* triclinic Ca$_{13}$Pt$_2$ (P-1, #2): DFT (r2SCAN) average volume per atom 38.8 Å^3/atom
* tetragonal Hg$_2$GeS$_4$ (I-4, #82): DFT (r2SCAN) average volume per atom 24.0 Å^3/atom
* hexagonal Ca$_2$Ti$_3$O$_8$ (P6$_3$mc, #186): DFT (r2SCAN) average volume per atom 12.7 Å^3/atom
* YPd8Au2 (C2/m): DFT (r2SCAN) average volume per atom 16.2 Å^3/atom